Simulation summary

BaNi<sub>4</sub>Sb<sub>2</sub> (R-3m)
functional: r²SCAN
Im ε<sub>inter</sub> at ħω = 3 eV: 7.1
Im ε<sub>inter</sub> at ħω = 5 eV: 7.2

BiAlTe<sub>3</sub> (P2<sub>1</sub>/m)
functional: r2SCAN+rVV10
theoretical E<sub>gap</sub>: 0.40 eV